Calculated properties

Formula; System; Method; Remark; Bond length Ir-H [Å]; Shortest bond length Ir-Ir [Å]; Longest bond length Ir-Ir [Å]
clean Ir(111) surface; "surface Ir atom (bonded to H and 9 Ir; level with the adsorbate-free surface's top heavy atom; one of 3 alike) beside reacted SiH2(NMe2)2 (split into C4H12N2Si (on Ir) and 2 × H (on Ir)), at a coverage of 0.98/nm²"; r2SCAN+rVV10; other products may be lower; 1.88; 2.64; 2.76